Within MACE-MPA-0 (machine-learned potential), the Mg2PCl(11-20) surface in No. 187 (6.7 Å thick) is found to have a surface energy γ of 0.29 J/m².
Within r2SCAN, the MgSiN2(11-20) surface in No. 160 (9.2 Å thick) (remark: doubtful: it includes the strain energy of another functional's geometry) is found to have a surface energy γ of 1.07 J/m².
Within SevenNet-l3i5 (machine-learned potential), the Rh(111) surface (4.4 Å thick) is found to have a surface energy γ of 1.68 J/m².
the BaCo2As2(101) surface in No. 139 (3.7 Å thick) was studied in PW91 (remark: doubtful: it includes the strain energy of another functional's geometry), where its surface energy γ equals 1.05 J/m².
Within LDA, the Ti3Ag(0001) surface in No. 194 (7.2 Å thick) (remark: doubtful: it includes the strain energy of another functional's geometry) is found to have a surface energy γ of 1.97 J/m².
Within LDA (VWN), the AgMg3(0001) surface in No. 194 (7.3 Å thick) (remark: doubtful: it includes the strain energy of another functional's geometry) is found to have a surface energy γ of 0.87 J/m².
Within PET-OMat-S (machine-learned potential), the beta-Sn(001) surface in No. 141 (4.0 Å thick) is found to have a surface energy γ of 0.44 J/m². When Sn (I41/amd) is measured, the mean surface energy is 0.685 J/m² (solid-vapour, at the melting point).
Within LDA (VWN), the (111) surface plane of ferrite (Fe) (12.2 Å thick) (remark: doubtful: it includes the strain energy of another functional's geometry) is found to have a surface energy γ of 3.47 J/m². As measured, Fe (bcc, Im-3m) has a mean surface energy of 2.1 J/m².
Within LDA, the (100) surface of HfO2 in P42/nmc (9.0 Å film) (remark: doubtful: it includes the strain energy of another functional's geometry) is found to have a surface energy γ of 1.95 J/m².
the Al3InP2Sb2(010) surface in No. 8 (8.4 Å thick) was studied in PBE, where its surface energy γ equals 0.55 J/m².
Within PET-OMat-S (machine-learned potential), the CaHfNP(11-20) surface in No. 160 (3.5 Å thick) is found to have a surface energy γ of 0.72 J/m².
Within PET-OMat-S (machine-learned potential), the Sc2AlN3(001) surface in No. 71 (18.5 Å thick) is found to have a surface energy γ of 2.49 J/m².
the Hf2TiN3(001) surface in No. 139 (13.5 Å thick) was studied in PBE, where its surface energy γ equals 1.15 J/m².
the YPb3(111) surface in No. 221 (8.5 Å thick) was studied in PBE, where its surface energy γ equals 0.37 J/m².
Within r2SCAN, the h-ZrRuP(10-10) surface in No. 189 (16.7 Å thick) (remark: doubtful: it includes the strain energy of another functional's geometry) is found to have a surface energy γ of 2.38 J/m².
Within PBEsol, the (111) surface of cubic Ag2O in Pn-3m (10.9 Å film) is found to have a surface energy γ of 0.59 J/m².